Simulation summary

InGa5P2Sb4 [#156] was studied in PET-MAD-S 1.6+D3(BJ) (machine-learned potential), where its E_f equals -0.21 eV per atom.

ScAuSn5 [#123] was studied in PBEsol, where its E_f equals -0.18 eV per atom.